crystal  system  method  remark  lattice contribution to the thermal conductivity at 200 K [W/(m·K)]  lattice contribution to the thermal conductivity at 400 K [W/(m·K)]  lattice contribution to the thermal conductivity at 600 K [W/(m·K)]
beta-SiC  point defect Nb(Si), q = +1, n_def = 1 × 10²⁰ cm⁻³, no scattering by free carriers  HSE06 (partly with r²SCAN force constants) + T-matrix and Boltzmann transport  the same calculation in r2SCAN missed its lab check on dopants that give free carriers; the defect's scattering is probably a little low; may not be converged in the phonon mesh; from a small supercell, whose images affect the defect strongly  291  173  126